{"formula": "Si dangling bond (backed by two O and one Si) with added S near the interface of SiO2 on Si0.75Ge0.25(110) strained to Si", "case": "1.4 angstroms inside the SiO2 (amorphous) from interface 1", "xc": "HSE06 hybrid DFT", "remark": "one site in one model; a metastable level; a lower structure may be missing; the passivant also bonds to other atoms; this method missed its lab check", "energy of the +1/0 transition level relative to the valence-band edge of Si0.75Ge0.25 [eV]": 0.13}